Simulation summary

Crystal, Symmetry, Case, Method, Remark, Result
displacement of 2 H2O from aqueous [Ru(H2O)6]³⁺ by one C2H3O3⁻ anion to form [Ru(C2H3O3)(H2O)4]²⁺, -, "ligand, in any protonation state: glycolate", PBE0-D3(BJ)/SMD//B3LYP-D4 with no outer waters, the same calculation in ωB97M-V/SMD missed its lab check; the method's mean absolute error on like measurements is 8.8 log units, log10 K_assoc at T = 25 °C 14.4
rock-salt TiN(001) / CsCl-type RuAl(110) junction, -, "sequence from the lowest layer up, 4:3 near-coincidence of surface cells, strains within 2.9%, 11° rotation between one crystal's close-packed rows and the next's", DFT (PBEsol), the same calculation in r2SCAN missed its lab check; an idealized interface, RuAl-on-TiN work of adhesion 2.26 J/m^2
a free-standing (0001) film of 4 cation layers cut from wurtzite (P63mc) ZnO, -, "2×2 cell, with 2 × (OH⁻ added on the positive face and H⁺ added on the negative face) per 36 Å² cell", r²SCAN+rVV10, not checked against measurements; sensitive to the arrangement of H; the k-mesh can miss a band edge, ionization potential of the positively poled surface 4.24 eV; ionization potential of the negatively polarized surface 4.98 eV; P+ surface electron affinity 2.68 eV; EA of the negatively polarized surface 3.42 eV; calculated bandgap energy (counting any surface states) 1.6 eV
gas-phase dissociative ionization e⁻ + SnH(OMe)3 → SnH(OMe)2 + OCH3⁺ (rearranged) + 2 e⁻, -, -, r²SCAN-D4//ωB97X-D3(BJ), not checked against measurements, reaction threshold energy from thermochemistry at 0 K 10.39 eV
amorphous oxide with a metal composition of In:Ga:Zn = 4:1:1, -, "O atom (neighbours Ga at 1.91 Å (which has 4 O), Zn at 2.04 Å (4 O), In at 2.14 Å (5 O), In at 2.21 Å (6 O); 3.8 Å from the defect) at an O vacancy (charge +2; the missing O was bonded to 2 In, 1 Ga and 1 Zn; nearest metals Ga at 2.3 Å, In at 2.3 Å, In at 2.5 Å, Zn at 2.7 Å and In at 3.6 Å)", DFT (r2SCAN), such values missed their lab check; a learned potential made the glass; includes a lasting rearrangement of the glass, NQCC C_Q for ¹⁷O 1.89 MHz; EFG asymmetry parameter η 0.67
cubic ordered In0.75Al0.25As, P-43m, "Ga at the Al position (Ga_Al), ordered alloy, chemical potentials referenced to the elemental phases", hybrid DFT (HSE06), not checked against measurements, "defect formation enthalpy with the Fermi energy at midgap 0.37 eV; stable charge state q at midgap EF 0.00 e; defect formation energy ΔHD,q (q = 0, EF = EV) 0.37 eV"
diffusion of the Si self-interstitial in bulk B20 CoSi, -, -, DFT (r2SCAN), "this method missed its lab check; the defect's lowest form includes an antisite, and might come apart", migration activation energy 0.59 eV
single gas-phase pair of neutral H and W atoms, -, "lowest state found, φ defined by V(r) = (Z_1Z_2e²/4πε_0r)φ(r)", scalar-relativistic r²SCAN, "not checked against measurements; lacks spin-orbit coupling, which matters here", screening function at an interatomic distance of 1 Å 0.00732; screening function at an interatomic distance of 1.1 Å 0.00370; screening function at an interatomic distance of 1.2 Å 0.000978; screening function at an interatomic distance of 1.3 Å -0.00105; screening function at an interatomic distance of 1.4 Å -0.00252